Simulation summary

cuprite-type silver oxide, uniaxial strain ∥ [110]: +1.5%, transverse dimensions constant | HSE03 | computed band gap Eg 0.95 eV [experiment: unstrained Ag2O (Pn-3m): band gap 1.4 eV (direct, approximate)]